Neutral Y on the Al site (Y$_\text{Al}$) in YSc$_{2}$AlN$_{4}$ (space group No. 12) (32-atom cell, chemical potentials of the pure elements) was studied in r2SCAN meta-GGA, where its E$_{form}$ equals -1.39 eV.
Within HSE06 hybrid DFT, Cu$_{2}$ICl (space group No. 115) (remark: doubtful: the pseudopotential, basis or grid may have caused an error) is found to have a theoretical energy band gap of 1.89 eV.
A neutral Zr vacancy (V$_\text{Zr}$) (site 2 of 3) in Zr$_{5}$TiN$_{6}$ (space group No. 12) (36-site supercell) was studied in DFT (PBEsol), where its DOS near E$_{F}$ (about ±0.4 eV) equals 0.330 states/eV per atom.
The (100) surface of Zr2PtSi2Ge (space group Pmn21) (6.0 Å film) was studied in HSE06 hybrid DFT, where its work function φ equals 4.17 eV.
A neutral Co vacancy (V$_\text{Co}$) in RhCo$_{2}$Ni$_{3}$Al$_{6}$ (space group No. 123) (48-site supercell) was studied in DFT (PBEsol), where its DOS near E$_{F}$ (about ±0.4 eV) equals 0.475 states/eV per atom, its spin polarization ratio near the Fermi energy equals 2.88 %, its total magnetization of the cell equals 2.189 μ_B and its maximum local spin moment equals 0.417 μ_B.
Within DFT (PBEsol), the Nb$_{2}$MoNi(110) surface (space group No. 123) (film thickness 9.1 Å) is found to have an E$_{surf}$ of 2.47 J/m^2.
Within r2SCAN+rVV10, SrLaAu$_{3}$ (space group No. 63) (remark: doubtful: it includes the strain energy of another functional's geometry) is found to have an E$_{f}$ of -0.80 eV/atom.
Within r2SCAN meta-GGA, a Pb substitutional on Cr (Pb$_\text{Cr}$) in Zn$_{2}$CrAl$_{3}$O$_{8}$ (space group No. 166) (1 out of 4) is found to have a maximum local spin moment of 2.565 μ_B.
Within r2SCAN meta-GGA, neutral Ba on the In site (Ba$_\text{In}$) (site 3 of 3) in BaAg$_{6}$In$_{6}$ (space group No. 12) (26-site supercell) is found to have a DOS near E$_{F}$ (about ±0.4 eV) of 0.336 states/eV per atom.
Within DFT (PBEsol), Ag substituting for Cu in Cu2ZnSnSe4 (space group I-42m) (1 in 8) is found to have a unit-cell parameter a of 5.695 Å, a lattice parameter c of 11.38 Å, an average distance from the dopant site to its 4 nearest neighbors of 2.563 Å and a relative change in mean atomic volume of 1.593 %.
the 4H-carborundum(10$\bar{1}$0) surface (5.3 Å slab, dangling bonds saturated with H) was studied in DFT (PBEsol), where its ionization potential equals 5.08 eV.
ScZrP$_{2}$ (space group No. 166) was studied in HSE06 hybrid DFT, where its DOS near E$_{F}$ (about ±0.2 eV) equals 0.330 states/eV per atom and its mean Fermi velocity ⟨v$_{F}$⟩ equals 7.319 10⁵ m/s.
Within r2SCAN meta-GGA, Ga$_{3}$NAs$_{2}$ (space group No. 20) is found to have a theoretical largest energy gap near the Fermi level of 0.639 eV and a theoretical gap between the highest occupied and lowest unoccupied levels of 0.639 eV.
Within GAM, neutral Ti on the Al site (Ti$_\text{Al}$) in Ti$_{2}$TaRu$_{4}$Al (space group No. 160) (32-atom cell, chemical potentials of the pure elements) (remark: doubtful: it includes the strain energy of another functional's geometry) is found to have an E$_{form}$ of 0.63 eV.
the AgCu$_{2}$AuSn$_{2}$(010) surface (space group No. 63) (film thickness 18.9 Å) was studied in HISS, where its theoretical energy band gap equals 0.00 eV.
A C substitutional on Ge (C$_\text{Ge}$) in germanium(IV) selenide (space group No. 122) (1 out of 10) was studied in r2SCAN+D3(BJ), where its substitution energy equals 3.31 eV.